Simulation summary

Task: estimate the PBEsol result for Mg4NbS4O [Cm] (remark: doubtful: the cell and its end members may not have kept one structure).
Answer: energy of mixing from Mg4NbO5 and Mg4NbS5 in the I4/m structure 79.01 meV/atom